Calculated properties

HSE06 predicts that Sn replacing Si paired with P replacing Si (SnSi–PSi) in quartz (silicon(IV) oxide) in P3₂21 (charge 0, spin 1/2, about C1 symmetry, nucleus: O with 1 Si at 1.59 Å and 1 Sn at 1.96 Å, 1.96 Å from the atom with the most spin) has a ¹⁷O A_iso of -58.4 MHz, an anisotropic part b of the ¹⁷O hyperfine interaction (A∥ = a_iso + 2b) of -8.71 MHz, a ¹⁷O quadrupole coupling constant of -4.94 MHz, an EFG asymmetry parameter η of 0.54, a Voronoi spin population of the atom of 0.054 electrons and a s-projected spin magnetization within the atom's PAW sphere of 0.007 electrons.
ωB97X-D3(BJ) predicts that the gas-phase ligand exchange Pt(acac)2 + SiH(CH3)3 → PtH(acac) + Si(CH3)3(OC(CH3)(CHC(CH3)(O))) (acac: acetylacetonate) has a Si-O bond length in the second product (bond formed by the reaction) of 1.68 Å, a Mayer bond order of the new Si-O bond in the second product of 1.01 and a Hirshfeld charge at the Si center of the second product of 0.45 e.
r²SCAN predicts that Ir migration by the vacancy mechanism in AuAl2 in Fm-3m (on Al's site, paired with a vacancy of Al) has a Bader charge on Ir at the saddle point of -1.54 e, a magnetic moment of Ir at the transition state of 0 μB, a V_rel (saddle point) of -9.9 Å3, a closest Ir-Al contact in the saddle-point configuration of 2.56 Å and a closest Ir-Au contact in the saddle-point configuration of 2.68 Å.
RPBE//rev-vdW-DF2 gives CH₃CH(CH₃)NH₂ adsorbed on Al/Cu-terminated η2-CuAl(001) (axes b < c < a) (remark: the same calculation in rev-vdW-DF2 missed its lab check on binding energies) a free energy of adsorption with harmonic vibrational contributions at 200 °C and 10 Pa of 0.60 eV, a free energy of adsorption with harmonic vibrational contributions at 300 °C and 10 Pa of 0.85 eV and a free energy of adsorption with harmonic vibrational contributions at 400 °C and 10 Pa of 1.10 eV.
HSE06 on r2SCAN geometries gives an O atom (bonded to 3 In; 2.74 Å from the defect) at interstitial H (charge +1; as a hydroxyl; nearest metals Ga at 2.2 Å, Zn at 2.4 Å, Ga at 2.7 Å, In at 2.8 Å and In at 2.9 Å) in amorphous 1:4:1 indium-gallium-zinc oxide (remark: such values missed their lab check; a learned potential made the glass) a ¹⁷O quadrupolar coupling constant C_Q of 6.01 MHz.
HSE06 on r2SCAN+rVV10 geometries gives R3m γ-InSe with 6.25% P_Se (P concentration 1.1×10²¹ cm⁻³) (bulk layered crystal, periodic neutral dopants, site beside 3 In (lower half of its layer, along z), undoped r2SCAN+rVV10 lattice, site symmetry 3m, no SOC) (remark: this method missed its lab check; another form is close in energy, and other methods may prefer it) an optical effective mass along c of the undoped host in the rigid-band approximation at the same hole concentration of 0.317 m_0 and a Drude optical mass transverse to c for the rigid valence bands of the undoped host with the same number of holes of 1.31 m_0.
binary-encounter-Bethe (BEB) theory on G0W0 levels//ωB97X-D3(BJ) gives gaseous AlCl(NEt2) (name: chloro(diethylamido)aluminium) (remark: not checked against measurements) a total electron-impact ionization cross section at 70 eV of 20.9 Å², a total electron-impact ionization cross section at 100 eV of 20.0 Å², a total electron-impact ionization cross section at 200 eV of 15.5 Å², a total electron-impact ionization cross section at 500 eV of 8.92 Å² and a total electron-impact ionization cross section at 1000 eV of 5.36 Å².
HSE06 ΔSCF on r2SCAN geometries predicts that Al on In's site next to W on In's site in bixbyite In2O3 in Ia-3 (charge +3, on the In site with 6 O at 2.13 to 2.23 Å, atom: Al with 5 O at 1.82 to 2.00 Å, part of the defect) (remark: such values missed their lab check, which had only other elements) has an Al 2p core-level shift with respect to Al_In in the 0 charge state of 1.00 eV.